Relaxed structures from a DFT study of randomly placed Ta atoms on Ti sites in TiSi2 (Fddd); 11.9 per 100 lattice sites, or 36% of the Ti sites

They can include metastable forms, forms that only their symmetry keeps from distorting, and reference structures, such as a clean host or a free molecule. Many lattices were held, and may come from another functional. Learned potentials proposed many of the starting structures, and made any amorphous part.

A periodic cell (140 Si, 25 Ta and 45 Ti atoms), relaxed in PBEsol with the lattice free:
210
Lattice="-4.7755 -12.3327 4.2799 4.7785 4.1039 12.8227 -11.9436 8.22 4.2693" pbc="T T T"
Ti -3.587 -2.053 2.131
Si -1.22 -0.755 2.118
Si -3.567 0.695 2.139
Si -1.221 -3.364 2.164
Si -4.799 -10.999 4.266
Ta -4.775 -8.226 4.272
Si -2.338 -6.902 4.264
Si -4.775 -5.407 4.254
Ta -7.165 -4.112 4.281
Ti -2.386 -4.118 4.294
Si -4.736 -2.787 4.26
Si -2.408 -1.355 4.277
Si -7.183 -1.3 4.256
Ti -4.783 -0.006 4.278
Ta -0.005 -0.008 4.282
Si -7.166 1.276 4.272
Si -2.411 1.32 4.27
Si -9.53 2.815 4.272
Si -4.778 2.784 4.293
Ti -7.163 4.108 4.273
Si -9.535 5.442 4.265
Ti -5.967 -10.278 6.414
Si -8.342 -9.003 6.405
Si -3.573 -8.966 6.431
Si -10.774 -7.463 6.426
Si -5.992 -7.449 6.405
Ti -8.356 -6.167 6.398
Ta -3.578 -6.162 6.412
Si -5.964 -4.853 6.437
Si -10.722 -4.846 6.423
Si -1.173 -4.819 6.417
Si -8.404 -3.371 6.431
Si -3.562 -3.383 6.421
Ti -10.748 -2.054 6.402
Ta -5.973 -2.056 6.415
Ti -1.193 -2.056 6.402
Si -13.111 -0.745 6.423
Si -8.381 -0.728 6.413
Si -3.569 -0.711 6.414
Si -10.764 0.704 6.415
Si -5.946 0.712 6.419
Si -1.237 0.732 6.432
Ta -8.36 2.049 6.421
Ti -13.133 2.057 6.407
Ti -3.586 2.055 6.415
Ta 1.186 2.057 6.424
Si -1.217 3.321 6.423
Si -10.757 3.363 6.44
Si -5.982 3.358 6.392
Si -8.385 4.821 6.407
Si -3.582 4.876 6.413
Ti -10.757 6.163 6.4
Ta -5.975 6.169 6.408
Si -8.376 7.445 6.406
Si -4.78 -9.529 8.534
Si -9.546 -6.907 8.522
Si -11.942 -5.422 8.517
Si -7.19 -5.402 8.532
Ta -14.332 -4.114 8.545
Si -11.897 -2.801 8.525
Si -14.331 -1.301 8.517
Si -9.546 -1.342 8.546
Si -0.03 -1.331 8.535
Ti -7.164 -0.009 8.538
Ta 0.005 4.108 8.549
Si -11.943 5.421 8.544
Si -7.177 5.369 8.547
Si -9.584 6.883 8.526
Ta -7.16 -8.225 8.553
Ti -2.386 -8.227 8.551
Si -4.752 -6.928 8.561
Si -2.362 -5.406 8.574
Ti -9.555 -4.123 8.554
Ti -4.779 -4.112 8.553
Ti 0.003 -4.109 8.552
Si -7.184 -2.79 8.576
Si -2.388 -2.767 8.552
Si -4.753 -1.32 8.575
Ti -11.947 -0.008 8.553
Ti -2.395 -0.004 8.553
Si -9.582 1.296 8.573
Si -4.777 1.312 8.556
Si -0.02 1.283 8.576
Si -2.394 2.741 8.562
Si -11.942 2.758 8.554
Si -7.164 2.771 8.58
Si 2.431 2.8 8.576
Ti -9.549 4.103 8.552
Ta -4.779 4.102 8.551
Si -2.395 5.429 8.576
Si -3.536 -7.467 10.681
Ta -5.97 -6.165 10.697
Ti -1.194 -6.167 10.691
Si -8.355 -4.809 10.686
Si -3.57 -4.809 10.688
Si -15.558 -3.35 10.677
Si -10.708 -3.354 10.668
Si -5.963 -3.37 10.69
Si -1.212 -3.406 10.684
Ta -13.134 -2.06 10.682
Ti -8.362 -2.051 10.696
Ti -3.585 -2.06 10.691
Ta 1.191 -2.06 10.697
Si -10.745 -0.731 10.66
Si -5.972 -0.706 10.684
Si -1.241 -0.743 10.673
Si -13.113 0.727 10.69
Si -8.324 0.734 10.669
Si -3.585 0.71 10.688
Si 1.219 0.757 10.669
Ti -1.185 2.048 10.694
Ti -10.744 2.051 10.691
Ti -5.962 2.054 10.69
Si -8.363 3.368 10.689
Si -3.558 3.351 10.715
Si 1.216 3.367 10.708
Si -10.767 4.807 10.681
Si -5.972 4.838 10.714
Si -1.215 4.845 10.712
Ta -8.36 6.167 10.68
Ti -3.587 6.155 10.68
Si -10.751 7.46 10.71
Si -5.923 7.475 10.704
Si -8.357 8.973 10.712
Si -2.367 -6.878 12.832
Si -0.014 -5.463 12.827
Si -9.514 -5.424 12.844
Si -4.744 -5.403 12.848
Ta -11.937 -4.115 12.827
Ti -7.16 -4.118 12.814
Ti -2.387 -4.118 12.82
Si -14.327 -2.828 12.829
Si -9.53 -2.775 12.828
Si -4.78 -2.773 12.823
Si -0.049 -2.821 12.84
Si -2.406 -1.351 12.825
Si -11.935 -1.299 12.845
Si -7.133 -1.346 12.819
Ta -9.553 -0.002 12.819
Ti -4.775 -0.007 12.813
Ta 0.007 -0.011 12.816
Si -7.146 1.338 12.824
Si -2.41 1.335 12.82
Si -11.96 1.356 12.822
Si 2.388 1.352 12.827
Si -9.549 2.773 12.823
Si -4.777 2.766 12.823
Si -0.004 2.775 12.824
Ti -7.163 4.102 12.822
Ti -2.38 4.105 12.835
Ti 2.394 4.103 12.821
Si -9.558 5.38 12.818
Si -4.75 5.405 12.804
Si 0.026 5.398 12.8
Si -7.162 6.945 12.818
Si -2.428 6.888 12.8
Ti -9.56 8.216 12.814
Ti -4.777 8.215 12.827
Si -7.162 9.559 12.822
Si -5.996 -4.858 14.939
Si -1.217 -4.864 14.937
Si -3.561 -3.372 14.934
Si -3.604 -0.743 14.936
Si -5.946 0.726 14.932
Si -10.777 3.342 14.937
Si -8.336 4.832 14.933
Ta -1.189 6.161 14.948
Si -8.381 7.493 14.936
Si -5.948 8.987 14.938
Si -1.194 -7.517 14.962
Ti -3.587 -6.174 14.963
Si -8.355 -3.401 14.962
Si 1.197 -3.334 14.958
Ti -10.749 -2.065 14.955
Ti -5.97 -2.065 14.967
Ti -1.19 -2.054 14.965
Si -8.358 -0.787 14.954
Si -13.12 -0.697 14.964
Si 1.22 -0.738 14.982
Si -10.767 0.733 14.979
Si -1.2 0.767 14.955
Ti -8.362 2.046 14.962
Ti -3.58 2.047 14.959
Si -5.967 3.364 14.955
Si -1.184 3.369 14.96
Si -3.586 4.8 14.958
Ta -5.97 6.159 14.958
Si -3.577 7.518 14.953
Ti -8.352 10.267 14.964
Si -2.383 -5.481 17.094
Ta -4.781 -4.119 17.095
Si -7.188 -2.794 17.092
Si -2.391 -2.784 17.086
Si -9.573 -1.353 17.094
Si -4.777 -1.341 17.09
Ti -11.943 -0.003 17.097
Ta -7.161 -0.008 17.09
Si -9.574 1.322 17.091
Si -4.773 1.353 17.093
Si -7.145 2.769 17.088
Ta -9.554 4.104 17.085
Ti -4.779 4.107 17.095
Si -7.162 5.413 17.12
Si -9.531 6.901 17.115
Ta -7.157 8.215 17.095
Si -7.176 10.992 17.091
Ti -8.359 -2.054 19.227
Si -10.772 -0.74 19.208
Si -8.363 0.771 19.225
Ti -10.749 2.05 19.23

A periodic cell (140 Si, 25 Ta and 45 Ti atoms), relaxed in PBEsol with the lattice free:
210
Lattice="-11.9408 -4.1078 -0.0016 2.3912 -12.3288 8.5396 -2.3902 8.2267 12.8199" pbc="T T T"
Ti -10.746 -6.163 2.13
Si -8.379 -4.807 2.134
Si -10.75 -3.384 2.133
Si -1.158 -3.338 2.121
Ti -8.353 -2.05 2.135
Ti -3.581 -2.057 2.138
Si -1.196 -0.698 2.136
Si -5.999 -3.338 2.152
Si -5.944 -0.729 2.162
Si -9.574 -5.405 4.244
Ti -9.551 -8.214 4.279
Ta -4.775 -8.216 4.279
Si -7.188 -6.938 4.262
Si -2.358 -6.943 4.279
Si -4.791 -5.377 4.271
Si 0.051 -5.427 4.287
Ti -11.94 -4.104 4.261
Ti -7.166 -4.115 4.263
Ta -2.381 -4.112 4.273
Si -9.56 -2.763 4.263
Si 0.022 -2.756 4.269
Si -4.793 -2.746 4.267
Si -11.939 -1.351 4.267
Si -7.171 -1.328 4.268
Si -2.379 -1.312 4.261
Ti -4.773 0.008 4.27
Si -2.393 1.351 4.264
Si -8.38 -11.614 6.406
Ti -10.742 -10.278 6.409
Ta -5.965 -10.271 6.402
Ti -1.189 -10.277 6.406
Si -3.53 -8.979 6.428
Si -8.387 -8.944 6.412
Si 1.177 -8.924 6.411
Si -10.773 -7.506 6.398
Si -5.992 -7.473 6.43
Si -1.162 -7.51 6.418
Ta -8.367 -6.155 6.405
Ta -3.584 -6.157 6.409
Si -1.154 -4.853 6.426
Si -10.784 -4.837 6.378
Si -5.992 -4.816 6.385
Si -8.346 -3.34 6.371
Si -3.581 -3.302 6.404
Ti -5.971 -2.055 6.404
Ti -1.203 -2.053 6.393
Ti -10.742 -2.048 6.412
Si -8.351 -0.716 6.401
Si -3.591 -0.725 6.375
Si -10.732 0.727 6.378
Si -5.958 0.711 6.398
Si -1.18 0.742 6.374
Ti -3.576 2.056 6.398
Si -1.218 3.349 6.379
Si -2.37 -13.655 8.545
Ti -9.551 -12.334 8.54
Ta -4.777 -12.327 8.546
Ti 0.005 -12.329 8.546
Si -9.558 -9.577 8.543
Si 0.005 -9.559 8.546
Ti -7.157 -8.228 8.541
Ti -2.386 -8.209 8.546
Si -9.557 -6.97 8.538
Si -11.955 -5.444 8.513
Si -7.162 -5.4 8.543
Ta -9.555 -4.101 8.534
Ta -4.768 -4.111 8.548
Ti 0.008 -4.102 8.55
Si -11.946 -2.766 8.535
Si -2.342 -2.804 8.525
Si -7.168 -2.748 8.537
Si -9.531 -1.316 8.538
Si -4.81 -1.286 8.516
Ta -11.948 0.006 8.535
Ti -7.165 0.012 8.537
Ta -2.391 0.003 8.548
Si -4.778 1.337 8.509
Si -7.161 2.843 8.532
Si -2.411 2.782 8.535
Ti -4.779 4.114 8.546
Si -9.575 -15.12 8.561
Si -7.17 -13.651 8.568
Si -7.203 -11.014 8.562
Si -2.35 -10.969 8.555
Si -4.753 -9.53 8.564
Si -4.762 -6.953 8.556
Si 0.012 -6.89 8.55
Si -2.342 -5.44 8.564
Si -9.564 1.337 8.559
Si -8.364 0.743 10.65
Si -8.364 -13.044 10.68
Si -5.995 -11.593 10.699
Si -1.186 -11.61 10.68
Ti -8.363 -10.265 10.676
Ti -3.579 -10.276 10.674
Ti 1.195 -10.27 10.679
Si -10.767 -8.996 10.662
Si -5.963 -8.955 10.681
Si -1.184 -8.938 10.677
Si -8.335 -7.496 10.659
Si -3.551 -7.523 10.691
Si 1.189 -7.521 10.674
Ta -10.743 -6.163 10.681
Ta -5.966 -6.157 10.688
Ti -1.193 -6.172 10.678
Si -8.371 -4.865 10.685
Si -3.543 -4.867 10.702
Si -1.189 -3.412 10.684
Si -10.774 -3.344 10.698
Si -5.986 -3.322 10.683
Ti -8.364 -2.053 10.681
Ta -3.585 -2.049 10.67
Si -10.752 -0.77 10.683
Si -5.989 -0.708 10.676
Si -1.17 -0.723 10.702
Si -13.133 0.739 10.702
Si -3.593 0.757 10.701
Ti -10.752 2.052 10.683
Ta -5.971 2.065 10.675
Ti -1.196 2.062 10.667
Si -8.401 3.376 10.661
Si -3.557 3.407 10.673
Si -5.968 4.876 10.657
Ta -3.581 6.179 10.682
Ti -7.16 -12.33 12.813
Si -9.534 -11.036 12.783
Si -4.74 -11.019 12.791
Si -7.169 -9.55 12.787
Si -2.382 -9.559 12.806
Ta -9.565 -8.215 12.819
Ti -4.784 -8.216 12.814
Ti 0 -8.209 12.815
Si -7.166 -6.917 12.843
Si -2.384 -6.886 12.818
Si -9.562 -5.421 12.85
Si -4.731 -5.423 12.837
Si -0.046 -5.432 12.795
Ti -11.933 -4.11 12.822
Ta -7.167 -4.105 12.821
Ti -2.391 -4.099 12.815
Si -9.57 -2.773 12.817
Si -4.768 -2.79 12.848
Si -0.046 -2.793 12.841
Si -11.972 -1.337 12.819
Si -7.145 -1.331 12.815
Si -2.366 -1.301 12.837
Ta -9.55 0.013 12.822
Ti -4.772 0.003 12.813
Si -7.149 1.284 12.813
Si -2.355 1.309 12.801
Si -11.963 1.362 12.817
Si -9.601 2.812 12.799
Si -4.747 2.839 12.807
Ti -11.946 4.128 12.817
Ta -7.174 4.118 12.814
Ti -2.394 4.115 12.82
Si -4.775 5.444 12.844
Si -9.575 5.462 12.819
Si -2.37 6.932 12.843
Ta -10.737 -10.267 14.939
Ta -5.964 -10.272 14.94
Si -3.555 -8.924 14.937
Si -1.213 -7.507 14.943
Si -3.552 -3.359 14.939
Ti -10.75 -2.044 14.94
Si -5.948 0.734 14.934
Ta -8.359 2.065 14.945
Si -8.335 -8.944 14.973
Si -5.961 -7.487 14.953
Si -10.776 -7.447 14.972
Ti -8.355 -6.16 14.95
Ti -3.583 -6.163 14.952
Si -5.971 -4.881 14.956
Si -10.751 -4.809 14.964
Si -1.207 -4.81 14.951
Si -8.392 -3.372 14.976
Ti -5.974 -2.047 14.957
Ti -1.196 -2.045 14.959
Si -8.364 -0.796 14.958
Si -13.12 -0.695 14.953
Si -3.576 -0.728 14.951
Si -1.173 0.721 14.957
Si -10.798 0.751 14.967
Ta -3.578 2.064 14.954
Si -5.968 3.363 14.95
Si -9.536 -9.512 17.104
Ti -7.16 -8.208 17.085
Si -9.531 -6.898 17.068
Si -4.777 -6.883 17.088
Si -0.016 -6.923 17.08
Si -7.18 -5.464 17.092
Si -11.965 -5.401 17.073
Si -2.392 -5.42 17.059
Ti -9.559 -4.103 17.103
Ta -4.773 -4.102 17.086
Ti 0.003 -4.109 17.097
Si -11.944 -2.763 17.086
Si -7.16 -2.807 17.069
Si -2.361 -2.754 17.097
Si -9.61 -1.314 17.074
Si -4.75 -1.335 17.086
Ti -2.392 0.011 17.087
Si -10.731 -8.928 19.228
Si -8.343 -7.5 19.222
Ta -10.746 -6.155 19.219
Ti -5.963 -6.154 19.231
Si -8.362 -4.851 19.208
Si -3.575 -4.824 19.249
Si -1.212 -3.376 19.228
Si -5.947 -3.338 19.235

A periodic cell (140 Si, 25 Ta and 45 Ti atoms), relaxed in PBEsol with the lattice free:
210
Lattice="-11.942 0.0013 -4.2763 -2.3855 -12.3286 8.5485 -2.3878 8.2212 12.8252" pbc="T T T"
Ta -10.746 -2.055 -2.134
Si -8.344 -0.773 -2.136
Si -10.772 0.763 -2.114
Si -11.971 -5.413 -0.023
Ti -9.56 -4.116 -0.002
Si -11.976 -2.797 0.022
Si -7.178 -2.772 0.006
Si -9.56 -1.314 0.028
Si -4.757 -1.345 0.006
Ti -11.937 -0.005 0.003
Ta -7.155 0.002 0.01
Ti -2.391 -0.005 -0.003
Si -9.551 1.325 -0.019
Si -13.154 -7.481 2.135
Ta -10.755 -6.157 2.133
Si -13.181 -4.83 2.117
Si -8.337 -4.8 2.134
Si -10.723 -3.352 2.112
Ti -13.135 -2.05 2.145
Ti -3.585 -2.057 2.142
Ti -8.353 -2.045 2.138
Si -10.758 -0.722 2.144
Si -1.219 -0.712 2.149
Si -13.136 0.696 2.137
Si -3.561 0.707 2.146
Ta -10.747 2.061 2.139
Ta -5.974 2.057 2.137
Si -13.137 3.405 2.135
Si -5.984 -3.369 2.168
Si -5.943 -0.765 2.164
Si -8.379 0.717 2.164
Si -11.919 -9.514 4.3
Ti -9.554 -8.207 4.274
Si -11.967 -6.908 4.288
Si -7.13 -6.901 4.251
Si -9.53 -5.388 4.265
Si -4.777 -5.44 4.272
Ta -11.942 -4.104 4.264
Ti -7.166 -4.117 4.279
Ti -2.394 -4.104 4.274
Si -9.539 -2.755 4.27
Si -4.77 -2.773 4.279
Si -11.946 -1.326 4.278
Si -7.158 -1.337 4.273
Si -2.392 -1.348 4.279
Ti -9.565 0 4.27
Ti -4.772 0.007 4.274
Si -11.967 1.319 4.293
Si -7.189 1.312 4.302
Si -2.362 1.306 4.264
Si -9.531 2.793 4.301
Si -4.775 2.829 4.28
Ti -11.938 4.104 4.266
Si -8.356 -11.594 6.386
Ti -10.744 -10.283 6.405
Ta -5.972 -10.256 6.418
Si -8.395 -8.967 6.388
Si -13.143 -8.926 6.416
Si -3.58 -8.904 6.416
Si -10.774 -7.507 6.405
Si -5.928 -7.454 6.393
Ti -13.14 -6.159 6.403
Ta -8.353 -6.161 6.414
Ti -3.583 -6.161 6.409
Si -10.768 -4.878 6.409
Si -5.944 -4.801 6.4
Si -13.174 -3.359 6.418
Si -3.583 -3.397 6.411
Si -8.34 -3.347 6.383
Ti -10.749 -2.06 6.403
Ti -5.97 -2.042 6.405
Si -13.13 -0.708 6.404
Si -8.386 -0.735 6.38
Si -3.582 -0.734 6.404
Si -10.752 0.714 6.405
Si -5.96 0.727 6.39
Ti -13.135 2.057 6.419
Ti -8.358 2.056 6.428
Ta -3.582 2.055 6.419
Si -10.779 3.349 6.391
Si -5.991 3.388 6.411
Si -13.119 4.802 6.413
Si -8.36 4.853 6.386
Ti -10.744 6.172 6.425
Si -14.355 -9.526 8.532
Si -9.592 -9.536 8.531
Ta -7.164 -8.222 8.548
Ti -2.378 -8.225 8.549
Si -14.335 -6.88 8.541
Si -9.572 -6.941 8.543
Si -2.404 -5.456 8.548
Si -11.991 -5.431 8.527
Ti -14.327 -4.114 8.546
Ti -4.773 -4.114 8.546
Si -11.942 -2.795 8.516
Si -7.118 -2.8 8.521
Si -2.406 -2.764 8.545
Si -4.748 -1.351 8.536
Si -14.332 -1.312 8.518
Si -9.593 -1.308 8.519
Ti -11.95 0.001 8.547
Ta -7.174 -0.007 8.54
Ti -2.391 -0.005 8.539
Si -14.312 1.348 8.547
Si -9.583 1.337 8.541
Si -7.139 2.777 8.547
Ta -9.555 4.108 8.538
Ti -4.769 4.108 8.546
Si -11.941 5.406 8.531
Si -2.361 5.401 8.53
Si -7.137 -11.05 8.558
Si -2.416 -11.004 8.576
Si -4.731 -9.53 8.574
Ti -11.94 -8.219 8.555
Si -4.747 -6.869 8.553
Si -7.114 -5.421 8.559
Ta -9.542 -4.109 8.55
Si -4.779 1.312 8.575
Si -11.963 2.758 8.553
Si -2.357 2.786 8.572
Ti -14.331 4.114 8.553
Si -7.17 5.431 8.572
Si -14.352 6.941 8.562
Si -9.531 6.886 8.552
Ti -3.578 -10.273 10.693
Si -5.921 -8.962 10.708
Si -10.75 -8.934 10.693
Si -13.158 -7.495 10.679
Si -8.354 -7.469 10.713
Si -3.574 -7.496 10.69
Ta -10.75 -6.158 10.683
Ti -5.967 -6.167 10.68
Si -8.311 -4.856 10.703
Si -13.154 -4.83 10.684
Si -3.575 -4.828 10.679
Si -10.771 -3.365 10.703
Si -5.946 -3.405 10.682
Ta -8.365 -2.058 10.672
Ti -3.585 -2.051 10.682
Ta -13.131 -2.049 10.681
Si -5.943 -0.768 10.674
Si -10.765 -0.71 10.664
Si -13.142 0.732 10.683
Si -3.546 0.738 10.666
Si -8.357 0.794 10.681
Ti -10.741 2.061 10.685
Ti -5.971 2.058 10.692
Si -8.361 3.341 10.685
Si -13.136 3.391 10.688
Si -3.58 3.379 10.688
Si -10.747 4.838 10.708
Si -5.96 4.831 10.668
Ti -8.359 6.166 10.695
Ta -3.577 6.163 10.685
Si -5.993 7.495 10.689
Ti -9.546 -8.217 12.82
Ti -4.773 -8.219 12.83
Si -11.965 -6.912 12.845
Si -7.129 -6.907 12.807
Si -14.302 -5.472 12.821
Si -4.762 -5.466 12.811
Si -9.554 -5.391 12.827
Ti -11.939 -4.118 12.817
Ti -7.167 -4.097 12.823
Si -14.311 -2.827 12.826
Si -9.577 -2.806 12.844
Si -4.749 -2.82 12.796
Si -11.938 -1.313 12.848
Si -7.165 -1.301 12.817
Ti -14.324 0.004 12.834
Ta -9.551 0 12.827
Ta -4.778 0.005 12.827
Si -11.945 1.326 12.799
Si -7.158 1.347 12.827
Si -9.58 2.777 12.828
Si -4.753 2.784 12.823
Ta -7.167 4.113 12.829
Si -4.776 5.435 12.856
Si -5.967 -4.862 14.925
Si -13.084 -3.368 14.944
Si -3.562 -3.377 14.934
Si -5.952 -7.5 14.964
Ta -8.355 -6.166 14.959
Ti -3.581 -6.154 14.961
Si -15.494 -4.903 14.957
Si -10.766 -4.822 14.964
Si -8.376 -3.383 14.961
Ta -15.518 -2.051 14.966
Ta -5.959 -2.055 14.954
Ti -10.74 -2.044 14.965
Si -13.121 -0.715 14.967
Si -8.347 -0.723 14.984
Si -3.555 -0.716 14.978
Si -10.756 0.758 14.983
Si -5.991 0.776 14.985
Ti -8.356 2.068 14.951
Ti -3.583 2.053 14.953
Si -5.951 3.379 14.986
Si -3.596 4.816 14.967
Si -7.175 -5.396 17.098
Ta -14.329 -4.099 17.099
Ti -9.545 -4.111 17.096
Ta -4.776 -4.108 17.096
Si -7.183 -2.818 17.096
Si -11.922 -2.747 17.096
Si -9.571 -1.298 17.08
Si -4.776 -1.256 17.098
Ti -7.159 -0.009 17.102
Si -4.772 1.359 17.101
Si -5.982 -3.358 19.259
